Calculated properties

We ran SevenNet-0 (machine-learned potential) on Ge1 Pd3 Si2 Ta1 Ti2 in #6 and found that its incompressibility is 163 GPa.
When Co1 Ni1 O6 Sn1 Ti1 in #146 is calculated with rigid-ion Morse (force field), the incompressibility is 156 GPa.
When Li3 Mg2 in #12 is calculated with PBE, the incompressibility is 23 GPa.
We ran MACE-MPA-0 (machine-learned potential) on TiGe2SiO8 in Pmmn and found that its incompressibility is 219 GPa.
When Ge1 I4 Sn1 in #10 is calculated with rVV10, the incompressibility is 19 GPa.
We ran PBE on BaSr2Ti3O9 in P-3m1 and found that its incompressibility is 167 GPa.
We ran PET-MAD-S 1.6 (machine-learned potential) on B2 Cu1 Ir2 Pd1 in #9 and found that its incompressibility is 220 GPa.
When YSc2AlN4 in R3m is calculated with PBE, the incompressibility is 193 GPa.
We ran PET-OMat-S (machine-learned potential) on Au1 Sn3 Zr5 in #193 and found that its incompressibility is 107 GPa.
When N5 Nb4 Ta1 in #38 is calculated with PET-OMAD-S (machine-learned potential), the incompressibility is 300 GPa.
We ran PBEsol on Li9P2N in R-3m and found that its incompressibility is 35 GPa.
We ran PET-OMat-S (machine-learned potential) on C2 Si1 W1 in #156 and found that its incompressibility is 217 GPa.
When Cd1 O2 Zn1 in #115 is calculated with PBEsol, the incompressibility is 123 GPa.
We ran PET-MAD-S 1.6+D3(BJ) (machine-learned potential) on Cd10Se8TeS in C222 and found that its incompressibility is 50 GPa.
When Al1 Ga1 N1 P1 in #8 is calculated with PBEsol, the incompressibility is 118 GPa.
We ran PET-OMAD-S+D3(BJ) (machine-learned potential) on Sb4 Se1 Te5 in #6 and found that its incompressibility is 48 GPa.